| Crystal | Space group | Case | Theory | Remark | Result |
|---|---|---|---|---|---|
| amorphous oxide with a metal composition of In:Ga:Zn = 5:1:3 | - | In atom (with a share of the trapped electrons; neighbours O at 2.16, 2.29, 2.31, 2.32 and 2.43 Å; nearest metal In at 2.92 Å; 1.91 Å from the defect) at an O vacancy holding one H (charge -1; as H on metal; the missing O was bonded to 4 In; nearest metals In at 1.8 Å, In at 1.9 Å, In at 2.1 Å, In at 2.8 Å and Ga at 3.7 Å) | LAK ΔSCF on r²SCAN geometries | not checked against measurements; a learned potential made the glass; it may ionize in a larger cell; metals trap two of the electrons, and in HSE06 such forms are almost never as stable as charge +1; without the cell's charged background, about 0.2 eV higher per unit of positive charge | In 3d chemical shift in binding energy, referenced to the average of all In sites in the defect-free film -0.40 eV |
| amorphous oxide with a metal composition of In:Ga:Zn = 2:3:1 | - | In atom (with a share of the trapped electrons; neighbours O at 2.17, 2.27, 2.27 and 2.40 Å; H at 1.91 Å; nearest metal Ga at 2.82 Å; 1.77 Å from the defect) at an O vacancy holding one H (charge -1; as H on metal; the missing O was bonded to 1 In, 1 Ga and 1 Zn; nearest metals In at 1.8 Å, Zn at 2.1 Å, Ga at 2.3 Å, In at 3.2 Å and In at 3.3 Å) | HSE06 ΔSCF on r²SCAN geometries | not checked against measurements; a learned potential made the glass; it may ionize in a larger cell; metals trap two of the electrons, and in HSE06 such forms are almost never as stable as charge +1; includes a lasting rearrangement of the glass; without the cell's charged background, about 0.2 eV higher per unit of positive charge | In 3d chemical shift in binding energy, referenced to the average of all In sites in the defect-free film -0.06 eV |
| amorphous ternary oxide containing indium and zinc in a mole ratio of 5 to 1 | - | In atom (with a share of the trapped electrons; neighbours O at 2.10, 2.17 and 2.24 Å; nearest metal In at 2.78 Å; 3.39 Å from the defect) at an O vacancy holding one H (charge -1; as H on metal; the missing O was bonded to 3 In; nearest metals In at 1.9 Å, In at 2.0 Å, In at 3.4 Å, In at 3.5 Å and Zn at 3.5 Å) | HSE06 ΔSCF on r²SCAN geometries | not checked against measurements; a learned potential made the glass; it may ionize in a larger cell; metals trap two of the electrons, and in HSE06 such forms are almost never as stable as charge +1; without the cell's charged background, about 0.2 eV higher per unit of positive charge | In 3d chemical shift in binding energy, referenced to the average of all In sites in the defect-free film -0.29 eV |
| amorphous In-Ga-Zn oxide (In:Ga:Zn = 4:1:1) | - | In atom (with a share of the trapped electrons; neighbours O at 2.14, 2.18, 2.19, 2.19 and 2.38 Å; nearest metal In at 2.79 Å; 2.05 Å from the defect) at an O vacancy (charge 0; the missing O was bonded to 4 In; nearest metals In at 2.0 Å, In at 2.1 Å, In at 2.5 Å, In at 2.7 Å and Ga at 3.4 Å) | LAK ΔSCF on r²SCAN geometries | not checked against measurements; a learned potential made the glass | In 3d chemical shift in binding energy, referenced to the average of all In sites in the defect-free film -0.28 eV |
| amorphous ternary oxide containing indium and gallium in a mole ratio of 3 to 1 | - | In atom (with a share of the trapped electrons; neighbours O at 2.12, 2.18, 2.18, 2.30 and 2.45 Å; nearest metal Ga at 3.12 Å; 2.07 Å from the defect) at an O vacancy (charge 0; the missing O was bonded to 2 In and 1 Ga; nearest metals In at 1.9 Å, In at 2.1 Å, Ga at 2.1 Å, In at 3.4 Å and In at 3.5 Å) | LAK ΔSCF on r²SCAN geometries | not checked against measurements; a learned potential made the glass; it may ionize in a larger cell | In 3d chemical shift in binding energy, referenced to the average of all In sites in the defect-free film -0.29 eV |
| amorphous In₃GaZn₂O₈ capped with amorphous HfO₂ | - | In atom (bonded to 6 O at 2.14 to 2.37 Å; 2.9 Å from the defect's centre; 2.0 Å into the amorphous In3GaZn2O8 from the interface) at an O vacancy with added H (charge +3; 1.1 Å into the amorphous In3GaZn2O8 from the interface) in a stack | HSE06 ΔSCF | atoms' shifts narrowly missed their lab check; one small model of the interface; includes a wider rearrangement of the stack; atoms move off their sites; the passivant doesn't stay bonded at the defect | In 3d core-level shift with respect to the mean binding energy in the interior of a-In₃GaZn₂O₈ without the defect 0.89 eV |
| zinc-blende InP | F-43m | Sc on In's site, charge 0, atom: In with 4 P at 2.56 Å, 4.2 Å from the defect | r²SCAN ΔSCF | such values missed their lab check, which had only other elements; one k-point can split like atoms by about 0.3 eV | In 3d core-level binding energy shift from the defect-free crystal 0.01 eV; initial-state contribution to the In 3d core-level shift relative to the perfect crystal 0.01 eV; screening contribution to the In 3d binding-energy shift with respect to the pristine crystal 0.00 eV |
| amorphous oxide with a metal composition of In:Ga:Zn = 3:2:1 | - | In atom (neighbours O at 2.04, 2.10, 2.21, 2.21 and 2.27 Å; nearest metal Ga at 3.01 Å), defect-free, quenched sample 7 | r²SCAN ΔSCF | not checked against measurements; a learned potential made the glass | In 3d chemical shift in binding energy, referenced to the average of all In sites in the defect-free film 0.47 eV |
| amorphous oxide with a metal composition of In:Ga:Zn = 3:1:1 | - | In atom (with a share of the trapped electrons; neighbours O at 2.14, 2.15, 2.18 and 2.32 Å; nearest metal Ga at 2.59 Å; 2.27 Å from the defect) at an O vacancy holding one H (charge -1; as H on metal; the missing O was bonded to 2 In, 1 Ga and 1 Zn; nearest metals Zn at 2.0 Å, Ga at 2.1 Å, In at 2.3 Å, In at 2.5 Å and In at 3.2 Å) | r²SCAN ΔSCF | not checked against measurements; a learned potential made the glass; it may ionize in a larger cell; metals trap two of the electrons, and in HSE06 such forms are almost never as stable as charge +1; without the cell's charged background, about 0.2 eV higher per unit of positive charge | In 3d chemical shift in binding energy, referenced to the average of all In sites in the defect-free film -0.57 eV |
| amorphous In-Ga oxide (In:Ga = 2:1) | - | In atom (with a share of the trapped electrons; neighbours O at 2.17, 2.17, 2.24, 2.27 and 2.33 Å; H at 2.38 Å; nearest metal In at 3.09 Å; 1.96 Å from the defect) at an O vacancy holding one H (charge -1; as H on metal; the missing O was bonded to 2 In and 2 Ga; nearest metals In at 1.6 Å, In at 2.0 Å, Ga at 2.2 Å, Ga at 3.0 Å and Ga at 3.3 Å) | HSE06 ΔSCF on r²SCAN geometries | not checked against measurements; a learned potential made the glass; it may ionize in a larger cell; metals trap two of the electrons, and in HSE06 such forms are almost never as stable as charge +1; includes a lasting rearrangement of the glass; without the cell's charged background, about 0.2 eV higher per unit of positive charge | In 3d chemical shift in binding energy, referenced to the average of all In sites in the defect-free film -0.54 eV |
| amorphous ternary oxide containing indium and zinc in a mole ratio of 1 to 5 | - | In atom (with a share of the trapped electrons; neighbours O at 2.15, 2.25 and 2.48 Å; nearest metal Zn at 2.71 Å; 2.31 Å from the defect) at an O vacancy holding one H (charge -1; as H on metal; the missing O was bonded to 2 In and 2 Zn; nearest metals Zn at 1.8 Å, Zn at 2.0 Å, In at 2.3 Å, In at 2.7 Å and Zn at 3.4 Å) | LAK ΔSCF on r²SCAN geometries | not checked against measurements; a learned potential made the glass; it may ionize in a larger cell; metals trap two of the electrons, and in HSE06 such forms are almost never as stable as charge +1; without the cell's charged background, about 0.2 eV higher per unit of positive charge | In 3d chemical shift in binding energy, referenced to the average of all In sites in the defect-free film -0.78 eV |
| amorphous oxide with a metal composition of In:Ga:Zn = 5:1:6 | - | In atom (neighbours O at 2.08, 2.13, 2.15, 2.25, 2.25 and 2.35 Å; nearest metal Zn at 2.99 Å), defect-free, quenched sample 7 | HSE06 ΔSCF on r²SCAN geometries | not checked against measurements; a learned potential made the glass | In 3d chemical shift in binding energy, referenced to the average of all In sites in the defect-free film -0.04 eV |
| amorphous InGaZn₄O₇ capped with amorphous HfO₂ | - | In atom (bonded to 1 H at 1.80 Å and 4 O at 2.11 to 2.17 Å; bonded to the added H; 1.8 Å into the amorphous InGaZn4O7 from the interface) at an O vacancy with added 2 H (charge +2; 1.4 Å into the amorphous InGaZn4O7 from the interface) in a stack | HSE06 ΔSCF | atoms' shifts narrowly missed their lab check; one small model of the interface; includes a wider rearrangement of the stack; atoms move off their sites | defect-induced shift in the In 3d binding energy of the same atom 0.03 eV |
| amorphous ternary oxide containing indium and zinc in a mole ratio of 2 to 1 | - | In atom (with a share of the trapped electrons; neighbours O at 2.18, 2.19, 2.24 and 2.33 Å; nearest metal In at 3.14 Å; 2.86 Å from the defect) at interstitial H (charge -1; as a hydroxyl; nearest metals Zn at 2.3 Å, In at 2.5 Å, In at 2.7 Å, In at 2.8 Å and In at 2.9 Å) | HSE06 ΔSCF on r²SCAN geometries | not checked against measurements; a learned potential made the glass; it may ionize in a larger cell; metals trap two of the electrons, and in HSE06 such forms are almost never as stable as charge +1; without the cell's charged background, about 0.2 eV higher per unit of positive charge | In 3d chemical shift in binding energy, referenced to the average of all In sites in the defect-free film -0.13 eV |
| amorphous ternary oxide containing indium and gallium in a mole ratio of 1 to 1 | - | In atom (neighbours O at 2.09, 2.14, 2.19, 2.26, 2.34 and 2.52 Å; nearest metal In at 3.13 Å; 2.22 Å from the defect) at an O vacancy (charge +2; the missing O was bonded to 4 In; nearest metals In at 2.1 Å, In at 2.2 Å, In at 2.2 Å, In at 2.2 Å and Ga at 3.4 Å) | HSE06 ΔSCF on r²SCAN geometries | not checked against measurements; a learned potential made the glass; without the cell's charged background, about 0.2 eV higher per unit of positive charge | In 3d chemical shift in binding energy, referenced to the average of all In sites in the defect-free film 0.43 eV |
| In₂O₃ in the amorphous phase | - | In atom (neighbours O at 2.11, 2.21, 2.22, 2.23, 2.45 and 2.51 Å; H at 1.92 Å; nearest metal In at 3.33 Å; 1.92 Å from the defect) at an O vacancy with one H 3.8 Å away (charge -1; as H on metal; the missing O was bonded to 3 In; the metals nearest to the vacant site are In at 1.8 Å, In at 1.9 Å, In at 2.2 Å, In at 3.5 Å and In at 3.5 Å) | HSE06 ΔSCF on r²SCAN geometries | not checked against measurements; a learned potential made the glass; it may ionize in a larger cell; metals trap two of the electrons, and in HSE06 such forms are almost never as stable as charge +1; without the cell's charged background, about 0.2 eV higher per unit of positive charge | In 3d chemical shift in binding energy, referenced to the average of all In sites in the defect-free film -0.06 eV |
| low-density a-InGaZnO₄ model with ρ = 5.24 g·cm⁻³ | - | In atom (with a share of the trapped electrons; neighbours O at 2.07, 2.22, 2.50 and 2.51 Å; nearest metal Zn at 2.54 Å; 1.91 Å from the defect) at an O vacancy with one H 2.5 Å away (charge -1; as H on metal; the missing O was bonded to 1 In and 2 Zn; the metals nearest to the vacant site are Zn at 1.2 Å, In at 1.9 Å, Zn at 2.8 Å, Ga at 3.1 Å and Ga at 3.4 Å) | HSE06 ΔSCF on r²SCAN geometries | not checked against measurements; a learned potential made the glass; metals trap two of the electrons, and in HSE06 such forms are almost never as stable as charge +1; without the cell's charged background, about 0.2 eV higher per unit of positive charge | In 3d chemical shift in binding energy, referenced to the average of all In sites in the defect-free film -0.40 eV |
| amorphous oxide with a metal composition of In:Ga:Zn = 2:1:2 | - | In atom (neighbours O at 2.09, 2.12, 2.18 and 2.18 Å; H at 1.81 Å; nearest metal Zn at 2.87 Å; 1.81 Å from the defect) at interstitial H (charge -1; as H on metal; nearest metals In at 1.8 Å, Zn at 1.9 Å, Ga at 2.7 Å, Zn at 2.8 Å and In at 3.6 Å) | r²SCAN ΔSCF | not checked against measurements; a learned potential made the glass; usually not the lowest form at this charge; includes a lasting rearrangement of the glass; without the cell's charged background, about 0.2 eV higher per unit of positive charge | In 3d chemical shift in binding energy, referenced to the average of all In sites in the defect-free film 0.09 eV |
| amorphous oxide with a metal composition of In:Ga:Zn = 10:1:1 | - | In atom (neighbours O at 2.08, 2.14, 2.24 and 2.28 Å; H at 1.87 Å; nearest metal In at 3.12 Å; 1.87 Å from the defect) at an O vacancy holding one H (charge +1; as H on metal; the missing O was bonded to 3 In and 1 Zn; nearest metals In at 2.2 Å, In at 2.3 Å, Zn at 2.7 Å, In at 2.7 Å and Zn at 3.6 Å) | LAK ΔSCF on r²SCAN geometries | not checked against measurements; a learned potential made the glass; without the cell's charged background, about 0.2 eV higher per unit of positive charge | In 3d chemical shift in binding energy, referenced to the average of all In sites in the defect-free film 0.58 eV |
| amorphous ternary oxide containing indium and zinc in a mole ratio of 1 to 2 | - | In atom (with a share of the trapped electrons; neighbours O at 2.18, 2.19, 2.20 and 2.46 Å; nearest metal Zn at 2.54 Å; 3.93 Å from the defect) at interstitial H (charge -1; as a hydroxyl; nearest metals Zn at 2.3 Å, Zn at 2.5 Å, In at 2.6 Å, In at 2.6 Å and In at 2.8 Å) | LAK ΔSCF on r²SCAN geometries | not checked against measurements; a learned potential made the glass; it may ionize in a larger cell; metals trap two of the electrons, and in HSE06 such forms are almost never as stable as charge +1; includes a lasting rearrangement of the glass; without the cell's charged background, about 0.2 eV higher per unit of positive charge | In 3d chemical shift in binding energy, referenced to the average of all In sites in the defect-free film -0.79 eV |
| amorphous ternary oxide containing indium and zinc in a mole ratio of 1 to 1 | - | In atom (neighbours O at 2.13, 2.14, 2.15, 2.15, 2.27 and 2.51 Å; nearest metal In at 3.24 Å; 2.68 Å from the defect) at interstitial H (charge +1; as a hydroxyl; nearest metals In at 2.6 Å, In at 2.7 Å, In at 2.7 Å, In at 2.8 Å and In at 2.9 Å) | LAK ΔSCF on r²SCAN geometries | not checked against measurements; a learned potential made the glass; without the cell's charged background, about 0.2 eV higher per unit of positive charge | In 3d chemical shift in binding energy, referenced to the average of all In sites in the defect-free film 0.49 eV |
| amorphous In₂O₃ capped with amorphous HfO₂ | - | In atom (bonded to 6 O at 2.11 to 2.32 Å; 4.3 Å from the defect's centre; 2.1 Å into the amorphous In2O3 from the interface) at an In vacancy with added 3 H (charge +6; 3.0 Å into the amorphous In2O3 from the interface) in a stack | PBEsol ΔSCF on HSE06 geometries | atoms' shifts narrowly missed their lab check; one small model of the interface; includes a wider rearrangement of the stack; an unsure alignment | In 3d core-level shift with respect to the mean binding energy in the interior of a-In₂O₃ without the defect 0.47 eV; In 3d binding energy shift due to initial-state effects, relative to the line averaged over the interior of the amorphous In₂O₃ before the defect is introduced 0.43 eV; total minus initial-state In 3d BE shift, both measured from the mean line inside the amorphous In₂O₃ with the defect absent 0.04 eV |
| amorphous oxide with a metal composition of In:Ga:Zn = 2:1:3 | - | In atom (neighbours O at 2.04, 2.15, 2.22 and 2.24 Å; H at 1.78 Å; nearest metal Ga at 3.07 Å; 1.78 Å from the defect) at an O vacancy holding one H (charge -1; as H on metal; the missing O was bonded to 2 In and 1 Ga; nearest metals In at 1.9 Å, Ga at 1.9 Å, In at 2.4 Å, Zn at 2.6 Å and Zn at 3.3 Å) | r²SCAN ΔSCF | not checked against measurements; a learned potential made the glass; it may ionize in a larger cell; metals trap two of the electrons, and in HSE06 such forms are almost never as stable as charge +1; without the cell's charged background, about 0.2 eV higher per unit of positive charge | In 3d chemical shift in binding energy, referenced to the average of all In sites in the defect-free film -0.37 eV |
| amorphous oxide with a metal composition of In:Ga:Zn = 2:1:1 | - | In atom (neighbours O at 2.07, 2.09, 2.15, 2.17 and 2.24 Å; nearest metal Ga at 3.14 Å; 3.64 Å from the defect) at an O vacancy (charge +2; the missing O was bonded to 2 Ga and 1 Zn; nearest metals Ga at 1.8 Å, Zn at 1.9 Å, Ga at 2.7 Å, Ga at 2.7 Å and Ga at 3.4 Å) | r²SCAN ΔSCF | not checked against measurements; a learned potential made the glass; without the cell's charged background, about 0.2 eV higher per unit of positive charge | In 3d chemical shift in binding energy, referenced to the average of all In sites in the defect-free film 0.15 eV |
| amorphous oxide with a metal composition of In:Ga:Zn = 3:1:2 | - | metal atom (of those within 4 Å) whose 1s level changes most at an O vacancy (charge +2) | LAK ΔSCF on r²SCAN geometries | not checked against measurements; a learned potential made the glass; without the cell's charged background, about 0.2 eV higher per unit of positive charge; some sites aren't minima in HSE06; some sites include a lasting rearrangement of the glass | ΔEB(In 3d) relative to the In average in the defect-free film (mean of 17 sites where the atom is In) 0.45 eV; minimum In 3d core-level binding-energy shift over 17 In sites (relative to the In mean in the defect-free film) -0.04 eV; In 3d core-level shift (CLS) from the mean In 3d BE of the defect-free film, maximum across the 17 sites that are In 0.86 eV; ΔEB(In 3d) relative to the In average in the defect-free film (mean of the 11 sites coordinated to 5 O) 0.41 eV |
| amorphous oxide with a metal composition of In:Ga:Zn = 1:2:1 | - | In atom (with a share of the trapped electrons; neighbours O at 2.21, 2.26 and 2.31 Å; nearest metal Zn at 2.75 Å; 1.64 Å from the defect) at an O vacancy holding one H (charge -1; as H on metal; the missing O was bonded to 1 In, 1 Ga and 1 Zn; nearest metals In at 1.6 Å, Zn at 1.9 Å, Ga at 2.1 Å, Ga at 3.1 Å and Ga at 3.3 Å) | r²SCAN ΔSCF | not checked against measurements; a learned potential made the glass; it may ionize in a larger cell; metals trap two of the electrons, and in HSE06 such forms are almost never as stable as charge +1; includes a lasting rearrangement of the glass; without the cell's charged background, about 0.2 eV higher per unit of positive charge | In 3d chemical shift in binding energy, referenced to the average of all In sites in the defect-free film -0.58 eV |
| amorphous oxide with a metal composition of In:Ga:Zn = 1:4:1 | - | In atom (neighbours O at 2.09, 2.15, 2.19, 2.19 and 2.30 Å; H at 1.83 Å; nearest metal Ga at 3.00 Å; 1.83 Å from the defect) at an O vacancy holding two H (charge 0; as two H on metals; the missing O was bonded to 1 In, 1 Ga and 2 Zn; nearest metals Zn at 1.9 Å, Zn at 2.0 Å, In at 2.2 Å, Ga at 2.3 Å and Ga at 3.6 Å) | LAK ΔSCF on r²SCAN geometries | not checked against measurements; a learned potential made the glass; includes a lasting rearrangement of the glass | In 3d chemical shift in binding energy, referenced to the average of all In sites in the defect-free film 0.02 eV |
| amorphous oxide with a metal composition of In:Ga:Zn = 1:3:6 | - | In atom (with a share of the trapped electrons; neighbours O at 2.07, 2.18, 2.27 and 2.44 Å; nearest metal Ga at 2.59 Å; 2.16 Å from the defect) at an O vacancy holding one H (charge -1; as H on metal; the missing O was bonded to 1 In, 1 Ga and 2 Zn; nearest metals Zn at 1.9 Å, Zn at 2.0 Å, Ga at 2.0 Å, In at 2.2 Å and Zn at 2.8 Å) | HSE06 ΔSCF on r²SCAN geometries | not checked against measurements; a learned potential made the glass; it may ionize in a larger cell; metals trap two of the electrons, and in HSE06 such forms are almost never as stable as charge +1; without the cell's charged background, about 0.2 eV higher per unit of positive charge | In 3d chemical shift in binding energy, referenced to the average of all In sites in the defect-free film -0.75 eV |
| B4 ZnO | - | complex formed by an Ag atom occupying a Zn lattice site and an In atom occupying a Zn lattice site, charge 0, atom: In with 4 O at 2.03 to 2.07 Å, part of the defect | r²SCAN ΔSCF | such values missed their lab check, which had only other elements | In 3d core-level binding energy shift relative to substitutional In on the Zn site in charge state +1 -0.52 eV; initial-state contribution to the In 3d core-level shift relative to substitutional In on the Zn site in charge state +1 -0.51 eV; In 3d XPS shift due to final-state effects (referenced to indium substituting for zinc in the +1 charge state) -0.01 eV |
| amorphous oxide with a metal composition of In:Ga:Zn = 1:1:2 | - | In atom (neighbours O at 2.06, 2.08, 2.09, 2.19 and 2.41 Å; nearest metal Ga at 2.88 Å), defect-free, quenched sample 8 | HSE06 ΔSCF on r²SCAN geometries | not checked against measurements; a learned potential made the glass | In 3d chemical shift in binding energy, referenced to the average of all In sites in the defect-free film 0.27 eV |